DFT results

We ran our DFT code (rVV10) on CAN-AlPO$_4$ (480 K, 6 bar) (10% SF$_6$ in N$_2$, desorption at 0.02 bar) and found that its proportion of the adsorbed gas released is 49.3 %.

We ran VASP (rev-vdW-DF2) on ATS-type GeO2 at 300 K and 6 bar (10% SF6 in N2, emptied to 0.02 bar) and found that its proportion of the adsorbed gas released is 12.4 %.